DFT results

HfSiO4 in I41/amd, vacancy of O next to a vacancy of O, charge -1, spin 1/2, about C1 symmetry, nucleus: Si with 3 O at 1.68 to 1.70 Å, 2.75 Å from the atom with the most spin
functional: PBEsol on HSE06 geometries
remark: this charge is never the stable one; the isotropic part lacks core polarization
Si-29 contact hyperfine constant: -10.2 MHz
A_dip(²⁹Si) (A∥ = A_iso + 2A_dip): -6.15 MHz

diamond cubic Si, complex of germanium on a lattice site and an interstitial carbon atom, charge +1, spin 1/2, about Cs symmetry, nucleus: Si with 1 C at 1.85 Å, 2 Si at 2.34 Å and 1 Ge at 2.50 Å, 1.85 Å from the atom with the most spin
functional: DD-PBE0 on HSE06 geometries
remark: sensitive to the k-mesh; rough, as it's sensitive to the k-mesh; the isotropic part lacks core polarization
Si-29 contact hyperfine constant: 25.1 MHz
A_dip(²⁹Si) (A∥ = A_iso + 2A_dip): 0.14 MHz

4H-SiC in #186, complex of carbon-site nitrogen and an interstitial oxygen atom, 4H polytype, charge 0, spin 1/2, on the quasi-cubic site of C, about Cs symmetry, nucleus: Si with 4 C at 1.88 to 1.89 Å, 2.71 Å from the atom with the most spin, mean of 2 alike
functional: PBEsol on HSE06 geometries
remark: this charge is never the stable one; the isotropic part lacks core polarization
Si-29 contact hyperfine constant: -21.2 MHz
A_dip(²⁹Si) (A∥ = A_iso + 2A_dip): -0.90 MHz

Si2N2O in Cmc21, vacancy of O next to a vacancy of Si, charge 0, spin 1, about C1 symmetry, nucleus: Si with 1 O at 1.63 Å and 3 N at 1.69 to 1.74 Å, 1.69 Å from the atom with the most spin, the higher in isotropic coupling's size of 2 such
functional: DD-PBE0 on HSE06 geometries
remark: the ground state is unsure; the isotropic part lacks core polarization
Si-29 contact hyperfine constant: 16.4 MHz
A_dip(²⁹Si) (A∥ = A_iso + 2A_dip): -1.06 MHz